| crystal | space group | case | method | remark | formation enthalpy [eV atom⁻¹] | lab value |
|---|---|---|---|---|---|---|
| tetragonal CoPd$_2$ intermetallic | I4/mmm | - | RPA@PBEsol | doubtful: it includes the strain energy of another functional's geometry | -0.06 | - |
| YScRh2Te2 | P-4m2 | - | PET-OMat-S (machine-learned potential) | - | -1.07 | - |
| monoclinic calcium manganese bismuth oxide (Ca$_2$MnBiO$_6$) | C2/m | - | WC | doubtful: it includes the strain energy of another functional's geometry | -2.13 | - |
| trigonal thallium lithium chromium hydride (Tl$_2$LiCrH$_6$) | P$\bar{3}$m1 | - | MACE-MPA-0 (machine-learned potential) | - | 0.05 | - |
| K2NaLaF6 | I4/m | - | PET-MAD-S 1.6 (machine-learned potential) | - | -3.52 | - |
| CaMnCl5 | C2/c | - | DFT (r2SCAN) | - | -1.86 | - |
| tetragonal YZrPt$_2$ intermetallic | P4/mmm | - | AM05 | doubtful: it includes the strain energy of another functional's geometry | -1.02 | - |
| rhombohedral CaLaPTe | R3m | - | SevenNet-0 (machine-learned potential) | - | -1.60 | - |
| tetragonal Li$_5$PTe | P4/mmm | - | hybrid DFT (HSE06) | - | -0.86 | - |
| tetragonal Ni$_3$Co$_4$Al intermetallic | P4/mmm | - | DFT (PBEsol) | - | -0.12 | - |
| 1T-hafnium disulfide | - | - | rev-vdW-DF2 | - | -1.73 | - |
| trigonal HfNb$_2$Si$_2$C$_5$ | P3m1 | - | DFT-LDA | doubtful: it includes the strain energy of another functional's geometry | 0.07 | - |
| monoclinic nickel pyrovanadate | C2/c | - | hybrid DFT (HSE06) | not the ground state; doubtful: it includes the strain energy of another functional's geometry | -2.10 | - |
| NbTaGe | I4/mmm | - | WC | doubtful: it includes the strain energy of another functional's geometry | -0.33 | - |
| cubic Ru$_6$PtPd intermetallic | Fm$\bar{3}$m | - | DFT-LDA | - | 0.14 | - |
| trigonal strontium calcium nitride (SrCa$_2$N$_2$) | P$\bar{3}$m1 | - | PET-MAD-S 1.6 (machine-learned potential) | - | -0.85 | - |
| Nb5P | Cmmm | - | DFT (PBEsol) | - | -0.27 | - |
| InB7P6As2 | P3m1 | - | MACE-MPA-0 (machine-learned potential) | - | -0.25 | - |
| tetragonal MgBeGe$_2$P$_4$ | I$\bar{4}$ | - | hybrid DFT (HSE06) | - | -0.31 | - |
| hexagonal tantalum cobalt boride (TaCo$_3$B$_2$) | P6/mmm | - | DFT (PBEsol) | - | -0.49 | - |
| cubic bismuth molybdenum oxide (Bi$_2$Mo$_2$O$_7$) | Fd$\bar{3}$m | - | mBEEF | doubtful: it includes the strain energy of another functional's geometry | -1.66 | - |
| orthorhombic HfZr$_6$In intermetallic | Amm2 | - | hybrid DFT (HSE06) | doubtful: it includes the strain energy of another functional's geometry | -0.08 | - |
| tetragonal Mg$_2$NF | I4$_1$/amd | - | hybrid DFT (HSE06) | doubtful: it includes the strain energy of another functional's geometry | -1.91 | - |
| BaSn2Te3 | P-3m1 | P-3m1 order with 17% unlike pairs | vdW-DF3-opt1 | doubtful: it includes the strain energy of another functional's geometry | -0.78 | - |
| rhombohedral platinum nickel silicide (Pt$_2$NiSi$_3$) | R3m | - | DFT (r2SCAN) | - | -0.45 | - |
| L12 TiNi$_3$ | - | - | hybrid DFT (HSE06) | doubtful: it includes the strain energy of another functional's geometry | -0.41 | TiNi3 (hexagonal, P63/mmc): formation enthalpy = -33.5 kcal/mol (298 K) |
| orthorhombic rubidium tantalum niobium oxide (Rb$_2$TaNbO$_6$) | Imm2 | - | hybrid DFT (HSE06) | - | -2.61 | - |
| monoclinic Pb$_2$HgO$_2$Cl$_2$ | C2/m | - | DFT (PBEsol) | - | -1.03 | - |
| triclinic C$_{24}$H$_{15}$F$_6$O$_8$SbS$_8$ | P$\bar{1}$ | - | rVV10 | - | -0.49 | - |
| tetragonal scandium silver selenide (Sc$_5$AgSe$_8$) | I$\bar{4}$ | - | vdW-DF2 | doubtful: it includes the strain energy of another functional's geometry | -1.54 | - |
| tetragonal Ag$_2$LiSbTe$_4$ | I$\bar{4}$2m | - | rMS-RPBEl | - | -0.22 | - |
| trigonal silver indium gallium sulfide (Ag$_2$InGaS$_4$) | P$\bar{3}$m1 | - | DFT (r2SCAN) | - | -0.49 | - |